{"compound": "Ti₂NbPd", "space_group": "P4/mmm", "method": "r²SCAN", "width of hyperbolic range [eV]": 0.00, "mean interband ε2 from 800 to 2500 nm": 51}
{"compound": "Nb2WAu", "space_group": "Cmmm", "method": "r²SCAN", "width of hyperbolic range [eV]": 0.00, "mean interband ε2 from 800 to 2500 nm": 42}
{"compound": "TiAgAl₆", "space_group": "P-6m2", "method": "r²SCAN", "width of hyperbolic range [eV]": 0.00, "mean interband ε2 from 800 to 2500 nm": 53}
{"compound": "ScMgCu₄Sn₂", "space_group": "P4/mmm", "method": "r²SCAN", "width of hyperbolic range [eV]": 0.00, "mean interband ε2 from 800 to 2500 nm": 30}